| Formula | Symmetry | Theory | Remark | Relative energy E_rel (reference: I41/acd structure) [meV atom⁻¹] |
|---|---|---|---|---|
| NaC | Fm3̄m | AM05 | doubtful: it includes the strain energy of another functional's geometry | 2374 |